[HSE06+D3] C3H8ClNO4 (space group P21/c): theoretical band gap = 8.24 eV
[DFT (r2SCAN)] B4N2PAs (space group P3m1): a-axis lattice constant = 2.946 Å, c-axis length = 9.871 Å, ρ = 3.964 g/cm³, mean NN distance = 1.713 Å